Computed values

crystal & symmetry & case & method & calculated band gap [eV] \\
\hline
NaBaLuF6 & P312 & - & DFT (r2SCAN) & 6.4 \\
LiAlF4 & C2/c & - & DFT (r2SCAN) & 8.5 \\
KAlSiO4 & P31c & - & hybrid DFT (HSE06) & 6.4 \\
K2NaInP2 & Ibam & - & DD-r²SCANH with spin-orbit coupling & 2.4 \\
Ba2YPaO6 & Fm-3m & - & hybrid DFT (HSE06) & 5.5 \\
Pb2GaNbO6 & Amm2 & - & hybrid DFT (HSE06) & 3.2 \\
Ba3AgO4F & C2/m & - & r²SCAN+rVV10 & 1.4 \\
CuZr3Te6 & P31m & no spin & DFT (r2SCAN) & 0.0 \\